When solid Tl(Me)3 (molecular crystal, space group P-1) is calculated with rev-vdW-DF2 (remark: this method missed its lab check on differences between like compounds), the ΔZPE of sublimation is -4.9 kJ/mol. We ran rev-vdW-DF2 on the formation of gas-phase Mo2Cl10 from crystalline Mo2Cl10 (molecular solid, space group: Pnma, formula units per primitive cell: 4) (remark: this method missed its lab check on differences between like compounds; the crystal's electronic state is unsure) and found that its ΔZPE of sublimation is -1.9 kJ/mol.